DFT results

[PET-MAD-S 1.6 (machine-learned potential)] HfPtGe (P-62m): energy per atom referenced to the Pnma structure = 42.45 meV/atom